First-principles data

a-Al0.63Mg0.37O1.315 | r²SCAN+rVV10 (remark: a learned potential made the glass) | density 3.002 g/cm³ | Young's modulus 134 GPa | mean coordination of the cations 4.52 | mean bond length 1.884 Å | formation energy -3.12 eV/atom
a-Ti0.78Nb0.22O2.11 | r²SCAN+rVV10 (remark: a learned potential made the glass) | density 4.157 g/cm³ | Young's modulus 112 GPa | mean coordination of the cations 5.67 | mean bond length 1.942 Å | formation energy -3.18 eV/atom
a-Hf0.52Si0.28Ta0.2O2.1 | r²SCAN+rVV10 (remark: a learned potential made the glass) | density 6.851 g/cm³ | Young's modulus 98.8 GPa | mean coordination of the cations 5.36 | mean bond length 1.964 Å | formation energy -3.33 eV/atom
a-Sn0.54Hf0.26Si0.12W0.08O2.08 | r²SCAN+rVV10 (remark: a learned potential made the glass) | density 6.665 g/cm³ | Young's modulus 107 GPa | mean coordination of the cations 5.69 | mean bond length 2.029 Å | formation energy -2.39 eV/atom
a-Ga8Se57Te35 | r²SCAN+rVV10 (remark: a learned potential made the glass) | density 4.959 g/cm³ | Young's modulus 17.4 GPa | mean coordination 2.28 | mean bond length 2.536 Å | formation energy -0.0377 eV/atom
amorphous Co78B13Si9 | DFT-r2SCAN (remark: a learned potential made the glass) | density 8.118 g/cm³ | mean coordination 12.2 | mean bond length 2.439 Å | formation energy -0.00633 eV/atom
a-Ge17S20Se57Te6 | r²SCAN with HSE06's shift (remark: a learned potential made the glass; this method failed a lab check: Tauc gap, between like materials) | calculated Tauc gap 1.67 eV
amorphous Zr52Al37Sc11 oxide | r²SCAN+rVV10 (remark: a learned potential made the glass) | density 4.580 g/cm³ | Young's modulus 142 GPa | mean coordination of the cations 5.77 | mean bond length 2.034 Å | formation energy -3.51 eV/atom
a-SiZrOxNy (Si:Zr = 93:7, O:N = 7:93) | DFT-r2SCAN (remark: a learned potential made the glass) | static dielectric constant 9.53
amorphous Al50Ta21La20Si9 oxide | DFT-HSE06 (remark: a learned potential made the glass) | calculated gap with tail states 5.23 eV
amorphous Sn0.53Hf0.23In0.17Zn0.07O1.85 | DFT-r2SCAN (remark: a learned potential made the glass) | static dielectric constant 15.7
amorphous Al56Y25Hf13Ta6 oxide | r²SCAN+rVV10 (remark: a learned potential made the glass) | density 5.108 g/cm³ | Young's modulus 134 GPa | mean coordination of the cations 5.41 | mean bond length 2.025 Å | formation energy -3.45 eV/atom
a-As30Ge11S16Te43 | r²SCAN+rVV10 (remark: a learned potential made the glass) | density 4.806 g/cm³ | Young's modulus 18.9 GPa | mean coordination 2.55 | mean bond length 2.542 Å | formation energy 0.0206 eV/atom
a-Bi0.44Te0.56O1.78 | r²SCAN with HSE06's shift (remark: a learned potential made the glass) | calculated Tauc gap 3.48 eV | refractive index at 633 nm 2.289
a-Ge30S36Te34 | r²SCAN+rVV10 (remark: a learned potential made the glass) | density 4.113 g/cm³ | Young's modulus 19.5 GPa | mean coordination 2.64 | mean bond length 2.430 Å | formation energy -0.125 eV/atom
a-As26Ge41Se20Te13 | r²SCAN with HSE06's shift (remark: a learned potential made the glass) | refractive index at 1550 nm 4.111
a-Ge37Se63 | a learned potential | density 4.204 g/cm³ | number density 33.04 atoms/nm³ | mean coordination 2.739
Co60P25Zr15 metallic glass | DFT-r2SCAN (remark: a learned potential made the glass) | density 7.504 g/cm³ | mean coordination 11.5 | mean bond length 2.586 Å | formation energy -0.424 eV/atom
amorphous Zr62Nb32Si6 oxide | r²SCAN with HSE06's shift (remark: a learned potential made the glass) | calculated Tauc gap 4.42 eV | refractive index at 633 nm 2.181
a-Ge44Se18Si14Te24 | r²SCAN+rVV10 (remark: a learned potential made the glass) | density 4.757 g/cm³ | Young's modulus 35.1 GPa | mean coordination 3.16 | mean bond length 2.514 Å | formation energy 0.00368 eV/atom
a-Ge17Sb22Si16Te45 | DFT-r2SCAN (remark: a learned potential made the glass) | static dielectric constant 22.3
amorphous In62Ge26Ga12 oxide | r²SCAN with HSE06's shift (remark: a learned potential made the glass) | refractive index at 633 nm 1.996
a-B–N–H (69 at.% B, 10 at.% N and 21 at.% H, mass density 1.824 g cm⁻³) | r²SCAN with HSE06's shift (remark: a learned potential made the glass; this method failed a lab check: refractive index) | refractive index at 633 nm 2.531
amorphous Si25Se61S14 | DFT-r2SCAN (remark: a learned potential made the glass) | static dielectric constant 5.70